First-principles data

Calculations on Co2PtAl3 (P4/mmm) with mBEEF (remark: doubtful: it includes the strain energy of another functional's geometry) yield a formation energy of -0.8 eV per atom.
With r2SCAN, we obtain for the Ba2ThCu2S5 (010) surface (C2/m) (6.1 Å film) an ionization potential of 3.6 eV.
With vdW-DF-cx, we obtain for Ta_Ti (site 5 of 5) in Ti7VSi8 (Pmmm) (1 in 14) a density of states within about 0.4 eV of the Fermi level of 0.643 states/eV per atom.
Calculations on Y_Ca (6-fold site) in Ca3Cu2 (P4/mbm) (1 in 18) with PBEsol yield a substitution energy of -0.1 eV.
With GFN1-xTB (tight binding), we obtain for Ti4ZnN3 (P63/mmc) an elastic constant C44 of 78.64 GPa and a Poisson's ratio (Hill average) of 0.281.
Calculations on SrPtPoO6 (P312) with optB86b-vdW (remark: doubtful: it includes the strain energy of another functional's geometry) yield a formation energy of -1.4 eV per atom.
With r²SCAN+rVV10, we obtain for Ni2AuCuSn4 (P-3m1) a density of states within about 0.2 eV of the Fermi level of 0.403 states/eV per atom.
Calculations on Sb_S (site 3 of 4) in MgZn4S4Te (R3m) (1 in 16) with HSE06 (remark: doubtful: the run may have ended in a false, metastable or unconverged electronic or spin state) yield a calculated widest gap near the Fermi level of 1.375 eV, a net spin moment of the cell of 0.000 μB and a largest spin moment on one atom of 0.135 μB.
Calculations on TiCoAl4 (Amm2) with vdW-DF2 yield a density of states within about 0.4 eV of the Fermi level of 0.562 states/eV per atom.
Calculations on CrPtPdNi (F222) with PBEsol yield a density of states within about 0.4 eV of the Fermi level of 1.072 states/eV per atom and a largest spin moment on one atom of 2.334 μB.
Calculations on the SrMgPd2Ga (100) surface (I-4m2) (4.2 Å film) with r2SCAN yield a surface energy of 0.9 J/m².
Calculations on Hf6Al2N (Fm-3m) with PBEsol yield a density of states within about 0.4 eV of the Fermi level of 0.780 states/eV per atom.
Calculations on Li_Zn (site 2 of 3) in CdZnSSe (Pmm2) (1 in 6) with PBEsol yield a substitution energy of 0.3 eV.
Calculations on the Ca3Ga2Ge4 (010) surface (C2/m) (8.2 Å film) with r²SCAN+SOC (remark: doubtful: the cells may differ in a second way, such as a distortion that only some of them made, so their differences needn't come from the stated change) yield a work function of 3.5 eV.
Calculations on YScCr2O8 (I-4m2) with r2SCAN yield a formation energy of -2.8 eV per atom.
With r²SCAN+D3(BJ)-ATM, we obtain for neutral V_Zn in Ca2Rh3Zn (R-3m) (24-atom cell, from the pure elements) a formation energy of 2.5 eV.
With mBEEF, we obtain for Mg_Ti (site 1 of 2) in titanium trialuminide (TiAl3) (I4/mmm) (25% Mg) a density of states within about 0.4 eV of the Fermi level of 0.423 states/eV per atom.
Calculations on Mg3Zn8Ga (Cm) with HSE12 yield a density of states within about 0.4 eV of the Fermi level of 0.231 states/eV per atom.
Calculations on neutral V_Lu in NaLuRuH6 (F-43m) (36-atom cell, from the pure elements) with MACE-MPA-0+D3(BJ) (machine-learned potential) yield a formation energy of 6.9 eV.
With rVV10, we obtain for a two-dimensional structure of At2Br (C2) (3 layers) a hole mass (harmonic mean over directions) of 0.891 m_e.
Calculations on Al4PN3 (Pm-3m) with LAK (remark: doubtful: the cell and its end members may not have kept one structure) yield an energy of mixing from AlN and AlP in the Fm-3m structure of 587.7 meV/atom.
With HSE06, we obtain for the Ba5Bi2O2 (010) surface (C2/m) (5.5 Å film) an electron affinity of 1.9 eV.
Calculations on the (110) facet of cesium borohydride (CsBH4) (F-43m) (12.8 Å film) with HISS (remark: doubtful: it includes the strain energy of another functional's geometry) yield a surface energy of 0.2 J/m².
With SOGGA, we obtain for Y2IrNiZn (Imm2) a density of states within about 0.4 eV of the Fermi level of 0.641 states/eV per atom.